compound & space group & case & method & remark & result \\
\hline
MgO & Fm-3m & Na on Mg's site next to Ti on Mg's site, charge +1, atom: Na with 6 O at 2.18 to 2.24 Å, part of the defect & HSE06 ΔSCF on r²SCAN geometries & such values missed their lab check, which had only other elements & Na 1s core-level binding energy shift relative to substitutional Na on the Mg site in charge state -1 0.94 eV \\
lithium fluoride LiF & Fm-3m & decohesion between adjacent (111) planes, cut between atomic planes 1.15 Å apart, with Li outermost on one side and F on the other & r²SCAN+rVV10 on r²SCAN geometries & not checked against measurements & peak cohesive stress in unrelaxed cleavage, approximated by the stress at r2SCAN's peak-stress opening 47.9 GPa \\
p(2×2)-O/Ir(111) (0.25 ML, fcc hollow) & - & surface Ir atom (bonded to H and 9 Ir; 1.2 Å below the adsorbate-free surface's top heavy atom) beside intact adsorbed SiH3(NEt2), coverage 0.98 per nm² & r²SCAN ΔSCF on r²SCAN+rVV10 geometries & its lab check passed, but had no case like this; at best metastable, as a reacted form is lower & Ir 4f7/2 BE (vs. E_F, one-point calibration to experiment) 60.32 eV; Ir 4f7/2 CLS relative to the substrate component -0.49 eV; Ir 4f7/2 BE shift from the substrate line (initial-state part only) -0.56 eV; ΔBE_final(Ir 4f7/2) vs. substrate peak 0.07 eV \\
single-layer MoS2 nanosheet & - & one impact of a neutral 75 eV Ar atom, incident along the normal, aimed at a point 0.1 Å from the highest atom, which is S, on a line that passes 0.10 Å from S at the top and 1.73 Å from Mo 1.6 Å below the top, slab at 0 K & r2SCAN meta-GGA & not checked against measurements; a longer run might end differently; one trajectory, not a mean & post-impact energy of the relaxed slab and all species leaving it, kinetic energy excluded, with respect to the original slab and the isolated projectile 5.81 eV \\
aqueous conversion of [TeO2(H3SiO4)(OH)3]²⁻ (octahedral, singlet, ligand bound by 1 O, protonated at O ×3) to [TeO3(H3SiO4)(OH)]²⁻ (trigonal bipyramidal, singlet, ligand bound by 1 O, protonated at O ×3) & - & balanced by liquid water; ligand, in any protonation state: silicate & LC-ωPBE-D3(BJ)/SMD//B3LYP-D4 with no outer waters & not checked against measurements & standard Gibbs energy change (ΔG°, 25 °C) 9.3 kJ mol⁻¹ \\
amorphous In-Ga mixed oxide with a molar In-to-Ga ratio of 1:5 & - & O atom (bonded to 3 Ga; 2.55 Å from the defect) at an O vacancy holding one H (charge +1; as H on metal; the missing O was bonded to 3 Ga; nearest metals Ga at 2.0 Å, Ga at 2.1 Å, Ga at 2.2 Å, In at 3.5 Å and In at 3.7 Å) & r2SCAN meta-GGA & not checked against measurements; a learned potential made the glass; without the cell's charged background, about 0.2 eV higher per unit of positive charge; with the core hole its sign may differ & initial-state chemical shift of the O 1s binding energy from its mean in the defect-free film 0.38 eV; change in the atom's initial-state O 1s binding energy on introducing the defect 0.29 eV \\
a shorted capacitor of polar (Pca21) Hf0.5Zr0.5O2 (001) between W(110) electrodes & - & 8 cation planes thick, ordered alloy, bcc W strained to fit the film, abrupt single-domain model, polarization counted from cubic fluorite, with Pt in place of the metal of the electrode's first plane at its top interface, polarized away from the top interface, planes counted from the interface that the polarization points away from & r²SCAN+rVV10 & not checked against measurements; an electrode reconstructed & Fermi-level density of states of cation layer 1 0.051 per eV per cation; Fermi-level density of states of cation layer 2 0.0031 per eV per cation; Fermi-level density of states of cation layer 3 0.00020 per eV per cation; Fermi-level density of states of cation layer 4 1.9e-05 per eV per cation; Fermi-level density of states of cation layer 5 4.8e-05 per eV per cation; Fermi-level density of states of cation layer 6 0.00060 per eV per cation \\
freestanding Hf0.5Zr0.5O2 membrane with (101) faces and 6 cation layers, derived from the tetragonal P42/nmc polymorph & - & indexed on a 3.6 × 3.6 × 5.2 Å cell, Hf and Zr in alternate planes, bare, doped with 1 La for Hf and 1 F for O per 45 Å² cell, dopants in the outermost cation layer & r²SCAN on r²SCAN+rVV10 geometries & not checked against measurements; the doped film is only metastable & lanthanum dissolution energy (hexagonal La2O3 + HF in, monoclinic HfO2 + H2O out) -2.948 eV per La; doping-induced shift of the dopant-side vacuum level relative to the far-side vacuum level -0.45 eV \\
C substituting for Si at the coincidence interface of C54 TiSi2(001) with N-terminated wurtzite AlN(000-1) & - & one solute atom per 0.79 nm², matched at 4:9 surface cells, rotated by 0.1°, AlN strained by 2.5% and 1.9%, with a the shortest axis and c the longest & r2SCAN meta-GGA & not checked against measurements; an idealized interface, with no sites tried inside the AlN; a lower, rearranged form isn't counted; the conductor would break within itself first; the fracture surfaces are metastable & free-surface segregation energy from its most stable form, off the lattice sites beside an empty Si site, in bulk TiSi2 (negative if bound) (solute on the TiSi2 fracture surface) -2.52 eV \\
reaction Cu(hfac)(cod)(g) + 1/2 [AlCl3]2(g) + 10 H2(g) → CuAl(s) + cod(g) + CH3CCH(g) + C2H4(g) + 3 HCl(g) + 2 H2O(g) + 6 HF(g) & - & cod: 1,5-cyclooctadiene, hfac: hexafluoroacetylacetonate & r²SCAN+rVV10//rev-vdW-DF2 & this method missed its lab check, putting depositions too far uphill & electronic energy change of the reaction, ΔE 0.77 eV; free energy change of the reaction at 200 °C, 1 bar of each gas -1.11 eV; free energy change of the reaction at 300 °C, 1 bar of each gas -1.73 eV; free energy change of the reaction at 400 °C, 1 bar of each gas -2.31 eV \\
gaseous CF3I & - & name: trifluoroiodomethane & G0W0@ωB97X-D3(BJ)//ωB97X-D3(BJ) & not checked against measurements & E_B of occupied level 7 (numbered from the HOMO, degenerate levels grouped) 20.9 eV; E_B of occupied level 8 (numbered from the HOMO, degenerate levels grouped) 22.9 eV; E_B of occupied level 9 (numbered from the HOMO, degenerate levels grouped) 24.3 eV; E_B of occupied level 10 (numbered from the HOMO, degenerate levels grouped) 38.8 eV \\
amorphous In-Ga-Zn-O (In:Ga:Zn = 1:2:1) & - & O atom (neighbours Ga at 1.86 Å (which has 4 O), Ga at 1.87 Å (5 O), Zn at 2.13 Å (4 O), In at 2.57 Å (7 O); 2.49 Å from the defect) at interstitial H (charge -1; as H on metal; nearest metals Zn at 1.7 Å, Ga at 1.9 Å, Zn at 2.4 Å, Ga at 2.5 Å and In at 3.4 Å) & r²SCAN ΔSCF & not checked against measurements; a learned potential made the glass; usually not the lowest form at this charge; without the cell's charged background, about 0.2 eV higher per unit of positive charge & O 1s chemical shift in binding energy, referenced to the average of all O sites in the defect-free film -0.45 eV \\
bare α-Al2O3(1-102) & - & recoil ejection of O from the surface, kick along the outward normal to the O atom, which has 4 O-Al bonds to the surface and lies 0.92 Å below the highest atom, 1.22 nm² cell at 0 K & r²SCAN molecular dynamics & not checked against measurements & estimated kinetic energy remaining in the outward motion of O once free of the surface, given a recoil of 13.66 eV 0.02 eV; estimated kinetic energy remaining in the outward motion of O once free of the surface, given a recoil of 14.41 eV 1.16 eV \\
clean w-ZnO(10-10) & - & etch step Cl2(g) → Cl (on 1 O and 1 Zn) + Cl (on 2 Zn), with the surface's Zn-O formed, and Zn-O parted (Cl2 breaking its Cl-Cl bond), 1.34 nm² cell & r²SCAN+rVV10 & - & dipole change Δμ per cell along the outward surface normal (adsorbed-product state minus starting surface) -0.06 e Å \\
gaseous SnMe3(Me-amd) & - & name: (N,N'-dimethylacetamidinato)trimethyltin & binary-encounter-Bethe (BEB) theory on G0W0 levels//ωB97X-D3(BJ) & not checked against measurements & 50 eV total electron ionisation (EI) cross-section 29.3 Å²; 70 eV total electron ionisation (EI) cross-section 30.5 Å²; 100 eV total electron ionisation (EI) cross-section 29.3 Å²; 200 eV total electron ionisation (EI) cross-section 22.9 Å²; 500 eV total electron ionisation (EI) cross-section 13.2 Å²; 1000 eV total electron ionisation (EI) cross-section 7.95 Å² \\
β-Si3N4 & P63/m & Al on Si's site next to a vacancy of N, on the N site with 3 Si neighbours at a mean 1.74 Å, net spin 1 μB at charge -1 and 0 μB at charge -2 & DD-r²SCAN & the pair isn't bound at some charges & E(-/2-) - E_VBM 4.60 eV; E_CBM - E(-/2-) 2.35 eV \\
(101) surface of α-cristobalite SiO2 with a single-silanol density of 4.9 nm⁻² & - & surface O atom (bonded to Si, and to Ni of the adsorbate; accepting an H bond from O; level with the adsorbate-free surface's top heavy atom) beside the adsorbed product of the step O-H* + Ni(iPr-amd)2 → O-Ni(iPr-amd)* + HiPr-amd (iPr-amd = N,N'-diisopropylacetamidinato), coverage 0.61 per nm² & r²SCAN+rVV10 & the product may have lower forms & bond length d(O-Si) 1.60 Å; interatomic distance of the O-Ni bond (substrate to adsorbate) 1.85 Å; H···acceptor distance of the hydrogen bond accepted from O 2.30 Å \\
zinc-blende GaAs & F-43m & Se on As's site next to a vacancy of As, net spin 1 μB at charge -1 and 0 μB at charge -2, in a metastable form at charge -1 & r²SCAN + one-dimensional multiphonon theory with HSE06 coupling & one charge is never the lowest (negative U); the same atoms are lower as another defect; it has rearranged away from the named sites; other routes probably dominate; depends on where the coupling is taken; such values missed their lab check badly, and real capture can be far faster & direct multiphonon electron capture cross-section at 300 K, charge state -1 1.1e-23 cm² \\
gaseous HfI4 & - & name: hafnium tetraiodide & binary-encounter-Bethe (BEB) theory on G0W0 levels//ωB97X-D3(BJ) & not checked against measurements & 10 eV total electron ionisation (EI) cross-section 0.128 Å²; 12 eV total electron ionisation (EI) cross-section 2.71 Å²; 15 eV total electron ionisation (EI) cross-section 8.30 Å²; 20 eV total electron ionisation (EI) cross-section 15.1 Å²; 30 eV total electron ionisation (EI) cross-section 22.6 Å²; 50 eV total electron ionisation (EI) cross-section 26.2 Å² \\
amorphous In-Ga-Zn-O (In:Ga:Zn = 1:3:6) & - & Ga atom (bonded to 4 O; 3.63 Å from the defect) at interstitial H (charge -1; as a hydroxyl; nearest metals Zn at 2.4 Å, Ga at 2.4 Å, Zn at 2.5 Å, Zn at 2.6 Å and Ga at 2.6 Å) & r2SCAN meta-GGA & such values missed their lab check; a learned potential made the glass; metals trap two of the electrons, and in HSE06 such forms are almost never as stable as charge +1; includes a lasting rearrangement of the glass & gallium-71 quadrupolar coupling C_Q 12.1 MHz; electric-field-gradient (EFG) asymmetry η 0.86 \\
hafnium oxide HfO2 & Pca21 & vacancy-Ti pair (V_O–Ti_Hf), charge +1, spin 1/2, on the O site with 4 Hf at a mean 2.18 Å, about C1 symmetry, nucleus: Ti with 6 O at 1.91 to 2.30 Å, part of the defect and with the most spin & HSE06 hybrid DFT & transition-metal guests' couplings missed their lab check; much of the isotropic part may be the PAW potential's error; the electron may be partly the host's own; the orbital term is left out, and may be large & ⁴⁷Ti principal hyperfine coupling constant (smallest in magnitude) 2.52 MHz; principal titanium-47 hyperfine parameter of intermediate magnitude 23.1 MHz; principal titanium-47 hyperfine parameter of greatest magnitude 56.0 MHz; core contribution to A_iso(⁴⁷Ti) 55.6 MHz \\
Si0.5Ge0.5(100)(2×1) with one F per dimer atom & - & etch step (*Ge)GeF3 + F(g) → *Ge• + GeF4(g) (F• breaking the last Ge-Ge back bond; once the site has reacted with 2 F2), 1.22 nm² cell & r²SCAN+rVV10 & this method missed its lab check on barriers; no saddle was found; one random arrangement of the alloy; other bonds change too; semilocal DFT tends to lower or remove radicals' barriers & overall barrier including desorption (largest rise from any state to a later one) 0.65 eV \\
amorphous In-Zn mixed oxide with a molar In-to-Zn ratio of 1:5 & - & In atom (bonded to 5 O; 3.65 Å from the defect) at an O vacancy holding two H (charge +2; as one H on metal and a hydroxyl; the missing O was bonded to 2 In and 2 Zn; nearest metals Zn at 1.8 Å, In at 2.4 Å, In at 2.4 Å, Zn at 2.8 Å and Zn at 3.6 Å) & LAK on r²SCAN geometries & such values missed their lab check, which had only other elements; a learned potential made the glass & ¹¹⁵In NMR quadrupolar coupling parameter C_Q 319 MHz \\
structurally distorted (100)-oriented cubic TaN with a bare surface & - & surface Ta atom (bonded to 5 N, and to N of the adsorbate; 0.6 Å below the adsorbate-free surface's top heavy atom) beside intact adsorbed HNMe2, coverage 0.65 per nm² & r²SCAN on r²SCAN+rVV10 geometries & the thin slab distorts; the surface is metastable, as it has a lower form & atoms-in-molecules (AIM) charge on Ta in the ground state 1.86 e; Bader charge of Ta with the core hole (hole charge included) 1.35 e \\